## GaSb in F-43m, (111)[11-2] shear loading, all other σ<sub>ij</sub> = 0
DFT-r2SCAN results
true shear stress at a shear strain of 1.4%: 0.39 GPa
true shear stress at a shear strain of 3.5%: 0.95 GPa
true shear stress at a shear strain of 7%: 1.79 GPa
true shear stress at a shear strain of 10.5%: 2.51 GPa
true shear stress at a shear strain of 14%: 3.10 GPa
true shear stress at a shear strain of 17.5%: 3.54 GPa

## KTaO<sub>3</sub> in Pm-3m, cubic perovskite, (110)[1-10] shear, remaining stress components relaxed
RPBE results
remark: past the first instability in r2SCAN
true shear stress at a shear strain of 1.4%: 2.19 GPa
true shear stress at a shear strain of 3.5%: 5.42 GPa
true shear stress at a shear strain of 7%: 10.5 GPa
true shear stress at a shear strain of 10.5%: 15.1 GPa
true shear stress at a shear strain of 14%: 18.9 GPa
true shear stress at a shear strain of 17.5%: 21.8 GPa

## CdTe in F-43m, (001)[110] shear loading, all other σ<sub>ij</sub> = 0
RPBE results
true shear stress at a shear strain of 31.5%: 1.47 GPa

## GaAs in F-43m, ordered substitutional alloy with Ge occupying 1/8 of the Ga sites, neutral Ga<sub>7</sub>GeAs<sub>8</sub> supercell, space group F-43m, (111)[11-2] shear, all other stress components relaxed
DFT-r2SCAN results
true shear stress at a shear strain of 1.4%: 0.36 GPa
true shear stress at a shear strain of 3.5%: 0.83 GPa
true shear stress at a shear strain of 7%: 1.47 GPa
true shear stress at a shear strain of 10.5%: 2.08 GPa
true shear stress at a shear strain of 14%: 2.70 GPa
true shear stress at a shear strain of 17.5%: 3.32 GPa

## TiAl in P4/mmm, L1₀, (001)[100] shear, other stresses relaxed
RPBE results
remark: past the first instability in r2SCAN
true shear stress at a shear strain of 21%: 14.8 GPa
true shear stress at a shear strain of 22.8%: 14.6 GPa